Computed values

With DFT (r2SCAN), we obtain for Zr₂Nb₄Mn₇ in R-3m a magnetic moment per atom of 0.0 μB/atom.
With HSE06+D3, we obtain for CHBNF₃ in Pnma a magnetic moment per atom of 0.0 μB/atom.
Calculations on Rh5AuC4 in P21/c with DFT (r2SCAN) (remark: the magnetic order is undecided) yield a magnetic moment per atom of 0.0 μB/atom.
With r2SCAN+rVV10, we obtain for ZrNbMoS₅ in Cmcm a magnetic moment per atom of 0.0 μB/atom.